First-principles data

| formula | space group | system | functional | remark | result | expt. |
|---|---|---|---|---|---|---|
| CoFe3S2Se2 | Pm | - | PET-OMat-S (machine-learned potential) | - | modulus of rigidity (Hill average) 60.59 GPa; VRH Young's modulus 155.5 GPa | - |
| Cd2AsCl | R3m | - | LDA | doubtful: the cell is unstable against strain in DFT | modulus of rigidity (Hill average) 9.29 GPa; VRH Young's modulus 25.74 GPa; elastic tensor component C11 80.37 GPa; elastic tensor component C12 52.65 GPa; elastic tensor component C13 21.16 GPa; elastic tensor component C33 35.59 GPa | - |
| Si-III | - | - | PET-MAD-S 1.6 (machine-learned potential) | - | modulus of rigidity (Hill average) 64.39 GPa; VRH Young's modulus 154.5 GPa; total energy with respect to the diamond structure 196.9 meV atom⁻¹; Voigt-Reuss-Hill Poisson ratio ν_VRH 0.200; theoretical Vickers hardness (H_v, empirical model) 9.722 GPa; polycrystalline longitudinal sound velocity 8.217 km/s | Si (Fd-3m): shear modulus 64.1 GPa, Poisson's ratio 0.22 (polycrystal, polysilicon); Si (cubic, Fd-3m): Knoop hardness 11.28 GPa (298 K); Si (diamond structure, Fd-3m): longitudinal speed of sound 8433 m/s; Si (phase not stated): Young's modulus 170 GPa (polycrystal, 298 K, polysilicon, uncertainty 10 GPa) |
| W-Ta compound W3Ta5 | Cmm2 | - | EAM (force field) | - | modulus of rigidity (Hill average) 92.13 GPa; VRH Young's modulus 243.8 GPa; Voigt-Reuss-Hill Poisson ratio ν_VRH 0.323; polycrystalline longitudinal sound velocity 4.467 km/s; v_t (polycrystal) 2.282 km/s; θ_D^el 295.5 K | - |
| Ga3PAs2 | P3m1 | constrained to the In3PAs2 lattice | PET-MAD-S 1.6+D3(BJ) (machine-learned potential) | - | modulus of rigidity (Hill average) 32.97 GPa; VRH Young's modulus 68.72 GPa; elastic tensor component C11 70.86 GPa; elastic tensor component C12 3.67 GPa; elastic tensor component C13 0.52 GPa; elastic tensor component C33 74.09 GPa | - |
| Pb2SeTe | R-3m | - | optB88-vdW | - | modulus of rigidity (Hill average) 26.43 GPa; VRH Young's modulus 66.55 GPa; elastic tensor component C11 79.98 GPa; elastic tensor component C12 22.86 GPa; elastic tensor component C13 35.83 GPa | - |
| Al4PAs3 | P-4m2 | - | GFN1-xTB (tight binding) | - | modulus of rigidity (Hill average) 30.09 GPa; VRH Young's modulus 78.77 GPa; elastic tensor component C11 116.7 GPa; elastic tensor component C12 33.25 GPa; elastic tensor component C13 55.86 GPa; elastic tensor component C33 94.55 GPa | - |
| SnMg2SiN4 | I-4 | - | PET-OMAD-S+D3(BJ) (machine-learned potential) | - | modulus of rigidity (Hill average) 64.89 GPa; VRH Young's modulus 170.7 GPa; elastic tensor component C11 224.6 GPa; elastic tensor component C12 104.7 GPa; elastic tensor component C13 139.1 GPa; elastic tensor component C33 174.8 GPa | - |
| Zn3CdS3Se | P3m1 | - | PET-OMat-S (machine-learned potential) | - | modulus of rigidity (Hill average) 26.82 GPa; VRH Young's modulus 70.03 GPa; elastic tensor component C11 95.97 GPa; elastic tensor component C12 44.44 GPa; elastic tensor component C13 35.73 GPa; elastic tensor component C33 117.3 GPa | - |
| NaCl-type SnSe | - | - | PBEsol | - | modulus of rigidity (Hill average) 32.75 GPa; VRH Young's modulus 82.38 GPa; elastic tensor component C11 149.4 GPa; elastic tensor component C12 10.26 GPa; elastic tensor component C44 18.72 GPa; polycrystalline longitudinal sound velocity 3.999 km/s | SnSe (α, Pnma): shear modulus 16 GPa, Young's modulus 39 GPa, longitudinal speed of sound 2717 m/s |
| Th2CoN3 (thorium cobalt nitride) | Immm | - | MACE-MPA-0 (machine-learned potential) | - | modulus of rigidity (Hill average) 78.52 GPa; VRH Young's modulus 206.4 GPa; maximum zone-centre vibrational frequency of the computational cell 527.2 cm-1; Voigt-Reuss-Hill Poisson ratio ν_VRH 0.314; polycrystalline longitudinal sound velocity 5.136 km/s; v_t (polycrystal) 2.674 km/s | - |
| Fe-Co-Ni compound Fe2CoNi | P4/mmm | - | MEAM (force field) | - | modulus of rigidity (Hill average) 57.41 GPa; VRH Young's modulus 156.9 GPa; elastic tensor component C11 211.6 GPa; elastic tensor component C12 191.9 GPa; elastic tensor component C13 183.5 GPa; elastic tensor component C33 226.5 GPa | - |